Ca3V2Si4O14 in C2/c was studied in r2SCAN+U, where its spin-spiral stabilization energy relative to the most stable collinear configuration equals 0.0 meV per magnetic atom, its canting angle from collinear alignment of the spin spiral's closest spins that rotate relative to each other equals 0.00 deg and its turn angle per unit length of the magnetic spiral equals 0 ° per nm.

Within r²SCAN, Ba3IrO6 in C2/m is found to have a spin-spiral stabilization energy relative to the most stable collinear configuration of 1.5 meV per magnetic atom, a pitch length of the magnetic spiral of 20 angstrom, a canting angle from collinear alignment of the spin spiral's closest spins that rotate relative to each other of 73 deg and a turn angle per unit length of the magnetic spiral of 177 ° per nm.

Fe2Al3 in I4/mmm was studied in r²SCAN, where its spin-spiral stabilization energy relative to the most stable collinear configuration equals 0.0 meV per magnetic atom, its canting angle from collinear alignment of the spin spiral's closest spins that rotate relative to each other equals 0.00 deg and its turn angle per unit length of the magnetic spiral equals 0 ° per nm.

La2Ni2O5 in C2/c was studied in r2SCAN+U, where its spin-spiral stabilization energy relative to the most stable collinear configuration equals 0.0 meV per magnetic atom, its fractional lowering of the spin-twist energy by competing exchange equals 0.00 %, its canting angle from collinear alignment of the spin spiral's closest spins that rotate relative to each other equals 0.00 deg and its turn angle per unit length of the magnetic spiral equals 0 ° per nm.

Fe5Ir7 in Cmmm was studied in r²SCAN, where its spin-spiral stabilization energy relative to the most stable collinear configuration equals 0.0 meV per magnetic atom, its canting angle from collinear alignment of the spin spiral's closest spins that rotate relative to each other equals 0.00 deg and its turn angle per unit length of the magnetic spiral equals 0 ° per nm.

Within r2SCAN+U, Li3FeCr2O6 in C2/m is found to have a spin-spiral stabilization energy relative to the most stable collinear configuration of 0.0 meV per magnetic atom, a fractional lowering of the spin-twist energy by competing exchange of 50 %, a canting angle from collinear alignment of the spin spiral's closest spins that rotate relative to each other of 0.00 deg and a turn angle per unit length of the magnetic spiral of 0 ° per nm.

Cu3Mo2O8(OH)2 in P-1 was studied in r2SCAN+U, where its spin-spiral stabilization energy relative to the most stable collinear configuration equals 0.0 meV per magnetic atom, its canting angle from collinear alignment of the spin spiral's closest spins that rotate relative to each other equals 0.00 deg and its turn angle per unit length of the magnetic spiral equals 0 ° per nm.

MnCoAl5 in Cmcm was studied in r²SCAN, where its spin-spiral stabilization energy relative to the most stable collinear configuration equals 0.0 meV per magnetic atom, its turn angle per unit length of the magnetic spiral equals 0 ° per nm and its canting angle from collinear alignment of the spin spiral's closest spins that rotate relative to each other equals 0.00 deg.

lutetium manganite in Pnma was studied in r2SCAN+U, where its spin-spiral stabilization energy relative to the most stable collinear configuration equals 0.0 meV per magnetic atom, its fractional lowering of the spin-twist energy by competing exchange equals 40 %, its canting angle from collinear alignment of the spin spiral's closest spins that rotate relative to each other equals 0.00 deg and its turn angle per unit length of the magnetic spiral equals 0 ° per nm.

TaMn2Al5 in I4/mmm was studied in r²SCAN, where its spin-spiral stabilization energy relative to the most stable collinear configuration equals 0.0 meV per magnetic atom, its fractional lowering of the spin-twist energy by competing exchange equals 50 %, its canting angle from collinear alignment of the spin spiral's closest spins that rotate relative to each other equals 0.00 deg and its turn angle per unit length of the magnetic spiral equals 0 ° per nm.

Li4Ni3O3F4 in I4/mmm was studied in r2SCAN+U, where its spin-spiral stabilization energy relative to the most stable collinear configuration equals 0.0 meV per magnetic atom, its canting angle from collinear alignment of the spin spiral's closest spins that rotate relative to each other equals 0.00 deg and its turn angle per unit length of the magnetic spiral equals 0 ° per nm.

Fe3Ir2 in C2/m was studied in r²SCAN, where its spin-spiral stabilization energy relative to the most stable collinear configuration equals 0.0 meV per magnetic atom, its fractional lowering of the spin-twist energy by competing exchange equals 25 %, its canting angle from collinear alignment of the spin spiral's closest spins that rotate relative to each other equals 0.00 deg and its turn angle per unit length of the magnetic spiral equals 0 ° per nm.